Calculated properties

| compound | symmetry | case | functional | remark | result | measured |
|---|---|---|---|---|---|---|
| LaIrAl6 | P4/mmm | - | PET-OMAD-S (machine-learned potential) | - | bulk modulus B_0 85 GPa | - |
| Al4NP2Sb | P-4m2 | ε_biax = +1.6% in the (110) plane | SOGGA | - | atomic volume 19.1 A^3/atom | - |
| cinnabar-type HgO | - | uniaxially strained by +1.6% along [0001] | HSE06+D3 | doubtful: two programs disagree under rVV10 | calculated minimum vertical band gap 2.837 eV | - |
| TaRh2Ni | P4/mmm | - | PET-OMat-S (machine-learned potential) | - | atomic volume 14.0 A^3/atom | - |
| BeCdGeS4 | I-4 | - | MACE-MPA-0+D3(BJ) (machine-learned potential) | - | isotropic shear modulus μ (Hill approximation) 24.88 GPa; isotropic Young's modulus in the Voigt–Reuss–Hill (VRH) scheme 64.33 GPa; C11 75.68 GPa; C12 36.46 GPa; C13 44.14 GPa; C33 65.02 GPa | - |
| NiCN2 | R-3m | -1.5% biaxial strain in the (0001) plane | DFT (r2SCAN) | - | magnetic moment per atom 0.00 μB/atom | - |
| W3V | Cmcm | - | DFT (r2SCAN) | - | electron-phonon coupling constant λ 0.177; electron mean free path (EMFP) at 300 K 23.14 nm | - |
| FrRb2Ag3As2 | R-3m | - | MS0 | - | atomic volume 31.6 A^3/atom | - |
| CaZn3O4 | P-43m | - | DFT (PBEsol) | - | calculated electronic band gap 1.45 eV | - |
| fluorite-type CoSi2 | Fm-3m | - | SCAN+rVV10 | - | enthalpy of formation -0.43 eV atom⁻¹ | formation enthalpy -24.6 kcal/mol (298 K) |
| A15 V3Ga | - | ε_biax = -3% in the (001) plane | PET-MAD-S 1.6 (machine-learned potential) | - | atomic volume 13.2 A^3/atom | - |
| SiN2 | Pa-3 | +1.5% uniaxial strain along [110] | r2SCAN+D3(BJ) | - | calculated electronic band gap 5.64 eV | - |